DFT results

Task: estimate the r2SCAN result for the recoil ejection of O from the surface of fluorinated α-Al2O3(0001), with 15.3 bridging F per nm², then modified (O replaced by 2 F: 0.7 per nm²) (kick along the outward normal to the O atom, which has 3 O-Al bonds to the surface and lies 4.54 Å below the highest atom, 1.37 nm² cell at 0 K).
Answer: pre-kick mean O-Al bond length to the surface 1.81 Å, q$_{Bader}$ of the kicked O (before the kick) -1.63 e and average QTAIM charge of the Al atoms directly bonded to it before the impulse 2.51 e